Computed values

At the r²SCAN level, HfIr3 (Pm-3m) shows an ε2 at 0.5 eV excluding the intraband (Drude) term of 49, an ε2 at 0.75 eV excluding the intraband (Drude) term of 29, an ε2 at 1 eV excluding the intraband (Drude) term of 29, an ε2 at 1.25 eV excluding the intraband (Drude) term of 42, an ε2 at 1.5 eV excluding the intraband (Drude) term of 23 and an ε2 at 2 eV excluding the intraband (Drude) term of 21.
According to r2SCAN+rVV10, Fr3SiTe3 (C2/m) has an average QTAIM charge of Fr of 0.76 e, an average QTAIM charge of Si of 0.73 e and an average QTAIM charge of Te of -1.01 e.
According to r²SCAN, ScPuO5 (C2/c) has a ΔE_hull of 113 meV per atom, a cohesive energy Ec of 5.87 eV per atom, a calculated density of 6.29 g cm⁻³ and a formation energy with SOC of -2.892 eV per atom.
According to r²SCAN, Cu6BaGe2 (P4/mmm) has a reflectivity for light of wavelength 450 nm of 56 %, a reflectivity for light of wavelength 550 nm of 62 %, a reflectivity for light of wavelength 633 nm of 61 % and a reflectivity for light of wavelength 650 nm of 61 %.
At the r²SCAN level, Al2AuSc3 (P4/mmm) shows an ε2 at 3 eV excluding the intraband (Drude) term of 12 and an ε2 at 5 eV excluding the intraband (Drude) term of 6.8.
According to r²SCAN, OsNaKO4 (I-4) has an average volume per atom of 19.2 Å^3/atom.
According to r²SCAN, La3In2Ga3O12 (Ia-3d) has a bulk modulus B of 149 GPa.
According to r2SCAN+U, MoLaBa2O6 (P2_1/c) has an elastic modulus c46 of 5.9 GPa.
At the r²SCAN level, Y2Rh2Al3 (C2/m) shows an unscreened free-carrier plasma energy ħω_p of 3.99 eV, a lowest principal unscreened plasma frequency of 3.28 eV, a lowest plasmon excitation energy of 15.05 eV, a LSPR quality factor −ε′/ε″ (λ = 633 nm) of 0.29, a total solar absorptance of an opaque surface of 42 % and a daylight transmittance of a 10 nm film of 35 %.
According to r2SCAN+U, V4O5F7 (P1) has a mean Bader atomic volume of vanadium of 7.0 Å3, a mean Bader atomic volume of oxygen of 14.8 Å3 and a mean Bader atomic volume of fluorine of 13.5 Å3.
According to r²SCAN, IrCo2Y2B6 (Cmmm) (remark: metallic, and in good metals electrons carry most of the heat) has a Pugh ratio (K/G) of 1.47, a longitudinal acoustic velocity of 7.32 km/s, a shear-wave speed cs of 4.37 km/s, an average acoustic velocity of 4.84 km/s, a Debye temperature (ΘD) of 652 K and a κ_min of 1.8 W/m·K.
At the r²SCAN level, TaEu2LaO6 (C2/m) shows a hole effective mass along the c axis of 45 m0.
At the r²SCAN level, PdMg3Sc3Ge2 (P-62m) shows a 3d-projected electron count per Sc site in the occupied bands of 1.9, a mean energy of the filled scandium 3d states measured from the Fermi level of -1.74 eV, a 4d-projected electron count per Pd site in the occupied bands of 9.5, a mean energy of the filled palladium 4d states measured from the Fermi level of -3.49 eV, a 4s-projected electron count per Ge site in the occupied bands of 1.5 and a mean energy of the filled germanium 4s states measured from the Fermi level of -8.78 eV.
At the r²SCAN level, ThRhGa (P-62m) shows a mean Bader atomic volume of thorium of 21.9 Å3, a mean Bader atomic volume of rhodium of 21.8 Å3 and a mean Bader atomic volume of gallium of 17.2 Å3.
According to r²SCAN, TaHo2LaO7 (Cmcm) has a nearest-neighbour Ta–O distance of 1.98 Å, a nearest-neighbour Ho–O distance of 2.16 Å and a nearest-neighbour La–O distance of 2.40 Å.
According to r2SCAN+rVV10, DyNd2Na3Te6 (C2/m) has a mean Bader atomic volume of sodium of 10.1 Å3, a mean Bader atomic volume of neodymium of 21.2 Å3, a mean Bader atomic volume of dysprosium of 17.9 Å3 and a mean Bader atomic volume of tellurium of 49.3 Å3.
According to r²SCAN, RhAu2In2Bi2 (C2/m) has a small-sphere absorption in water over the 400–700 nm range of 13 μm²/μm³ and a small-sphere absorption in water over the 700–1350 nm range of 3.7 μm²/μm³.
At the r²SCAN level, HfRhLi4O6 (C2) shows a total magnetic moment per atom of 0.08 Bohr magnetons per atom.
According to r2SCAN+rVV10, CaTlRbBr4 (I4mm) has an electron density-of-states effective mass of 3.8 m0, a NC (300 K) of 1.9e+20 cm^-3, a spacing of the two lowest CBs of 0.54 eV, a mh* of 3.7 m0, a m*_DOS,h of 5.7 m0 and an effective valence band density of states (300 K) of 3.4e+20 cm^-3.
At the r²SCAN level, Hg2Ru2O7 (Fd-3m) shows an E_form of -0.86 eV per atom.
At the r²SCAN level, Co4FeHf5 (P4/mmm) (remark: metallic, and in good metals electrons carry most of the heat) shows a Pugh ratio (K/G) of 1.83, a longitudinal acoustic velocity of 4.60 km/s, a shear-wave speed cs of 2.59 km/s, an average acoustic velocity of 2.88 km/s, a Debye temperature (ΘD) of 341 K and a κ_min of 0.86 W/m·K.
At the r2SCAN+rVV10 level, IrPtS4 (C2/m) shows a CIELAB lightness of 68, a redness (a*) of -2, a b* coordinate in CIELAB colour space of -4 and a C* of 5.
According to r2SCAN+U, UTlGeO5 (C2/c) has an electron density-of-states effective mass of 5.4 m0, a NC (300 K) of 3.1e+20 cm^-3, an energy distance to the next-lowest conduction band with the same spin orientation of 0.07 eV, a m*_DOS,h of 28 m0, an effective valence band density of states (300 K) of 3.8e+21 cm^-3 and a ΔE to next VB (same spin) of 0.14 eV.
At the r2SCAN+rVV10 level, CuBi2SbSe5 (Cmc2_1) shows a nearest-neighbour Cu–Se distance of 2.41 Å, a nearest-neighbour Sb–Se distance of 2.65 Å and a nearest-neighbour Bi–Se distance of 2.77 Å.
According to r²SCAN, Mg11Sr3 (Immm) has an E_form of -0.02 eV per atom.
At the r2SCAN+rVV10 level, SrMgSnSe4 (Fdd2) shows a mean Bader atomic volume of strontium of 20.1 Å3, a mean Bader atomic volume of magnesium of 6.9 Å3, a mean Bader atomic volume of tin of 20.1 Å3 and a mean Bader atomic volume of selenium of 37.7 Å3.
At the r²SCAN level, Ir2ZrSi2 (P4/nmm) shows a reflection dip wavelength λ_dip of 660 nm and a dip reflectivity R_dip of 42 %.
According to r²SCAN, SnPt4Rh4 (I4/mmm) has a reflectivity for light of wavelength 450 nm of 65 %, a reflectivity for light of wavelength 550 nm of 70 %, a reflectivity for light of wavelength 633 nm of 71 % and a reflectivity for light of wavelength 650 nm of 72 %.
According to r²SCAN, Ga5Rh4Co (P4/mmm) has a site-resolved magnetic moment (Co) of 1.12 μB.
According to r²SCAN, AlPtCoSc (F-43m) has a nearest-neighbour Co–Al distance of 2.68 Å, a nearest-neighbour Sc–Co distance of 2.68 Å and a nearest-neighbour Sc–Pt distance of 2.68 Å.
At the r2SCAN shifted to the HSE06 gap + spin-orbit coupling level, InBiS2 (P2_1/m) shows a calculated onset–gap separation (E_onset − E_gap) of 0.10 eV, an energy at which direct absorption first reaches 10 per micrometre of 1.33 eV, a coefficient of direct absorption for 589 nm light of 26 per μm and an ideal solar cell efficiency for a 0.5 μm thick absorber with direct absorption only of 17.7 %.
At the r2SCAN+rVV10 level, UTl2RbBr8 (P2/m) shows a mean Bader atomic volume of rubidium of 30.3 Å3, a mean Bader atomic volume of thallium of 33.5 Å3, a mean Bader atomic volume of uranium of 18.7 Å3 and a mean Bader atomic volume of bromine of 39.7 Å3.